Simulation summary

Compound; Space group; Case; Theory; Remark; Result
Cu2 Ga3 Zr2; #11; Ga_i^0 center, 28 atoms per supercell; hybrid DFT (HSE06); doubtful: the average over energy may be far from the value at the Fermi level itself, and can even change the other way; density of states within about 0.4 eV of the Fermi energy 0.230 states/eV per atom
HfRh6Sb; P4/mmm; neutral Sb vacancy, 32-atom cell, from the pure elements; PET-OMat-S (machine-learned potential); -; defect formation energy 3.48 eV
Al4 Hf1 Ti2; #139; (101) slab, 8.3 Å thick layer; r²SCAN+SOC; -; calculated band-gap energy 0.00 eV
BaSi4O9; P-6c2; -; DFT (r2SCAN); -; "unit-cell parameter a 6.511 Å; cell parameter along the c axis 9.376 Å"
Cd1 Na2 O4 Ti1; #82; Pb_Na center (site 2 of 2), Pb doping level: 25%; DFT (PBEsol); -; "net μ_spin per cell 0.919 Bohr magnetons; max. atomic spin moment m_s 0.090 Bohr magnetons"
At1 Ba2 N2; #15; (010) slab, 6.6 Å thick layer; rev-vdW-DF2; doubtful: it includes the strain energy of another functional's geometry; surface formation energy 0.51 J m⁻²
Cr3Si-type Mo3Si; -; -; PET-OMat-S (machine-learned potential); -; compression modulus 243 GPa
Ir1 Sc1 Ti1; #62; (100) slab, 9.7 Å thick layer; HSE12s; -; density of states within about 0.2 eV of the Fermi energy 0.701 states/eV per atom